Formula; Space group; Case; Theory; Remark; Result
Co8Ni; I4/mmm; neutral Ni-on-Co antisite (next to 11 Co and 1 Ni), 27-atom cell; BEEF-vdW; -; "density of states within about 0.4 eV of the Fermi level 1.132 states/eV per atom; spin polarisation near the Fermi level -73.58 %; net spin moment of the cell 40.44 μB; largest spin moment on one atom 1.691 μB"
Mg3Au2Zn4; C2/m, no. 12; (010) surface plane, 6.4 Å film; PET-MAD-S 1.6 (machine-learned potential); -; surface energy 1.1 J/m²
LiSr2RuO6; I4/m, no. 87; (100) surface plane, 8.2 Å film; r2SCAN meta-GGA; -; "mean distance to the nearest neighbour 1.984 Å; shortest distance between two atoms 1.742 Å"
InGa5Al2P8; Pm; neutral In-on-Ga antisite (site 4 of 5), 32-atom cell, from the pure elements; HSE06 hybrid DFT; doubtful: it includes the strain energy of another functional's geometry; defect formation energy 0.6 eV
Pt2BiSe3; R-3m, no. 166; neutral Pt vacancy (6-fold site), 48-atom cell; rVV10; -; density of states within about 0.4 eV of the Fermi level 0.409 states/eV per atom
PdTl2BrCl5; I4mm, no. 107; -; HSE06 hybrid DFT; -; theoretical band gap 2.0 eV
SnGe9Si2; P-4m2; neutral Sn vacancy, 48-atom cell; r2SCAN meta-GGA; -; theoretical gap between filled and empty levels 0.000 eV
CaMgSn6; P4/mmm, no. 123; Ca-site Ta, 1 in 4; r2SCAN+SOC; -; density of states within about 0.4 eV of the Fermi level 0.431 states/eV per atom
ZnPbSe2; P4/mmm, no. 123; -; r2SCAN meta-GGA; -; volume 25 Å³ per atom
Ti4CoGe3; I4/mcm, no. 140; -; DFT-LDA; doubtful: it includes the strain energy of another functional's geometry; energy of formation -0.6 eV per atom
Sc2In2Al2GaN7; Cm, no. 8; -; r2SCAN meta-GGA; -; theoretical band gap 2.2 eV
Zn2Ge2PAs3; C2, no. 5; -; r2SCAN meta-GGA; -; "theoretical widest gap near the Fermi level 0.904 eV; theoretical gap between filled and empty levels 0.904 eV"